## TaReSi (P-62m)
r2SCAN+SOC results
volume: 15 Å³/atom

## Cu6Al (R-3m)
PBEsol results
volume: 12 Å³/atom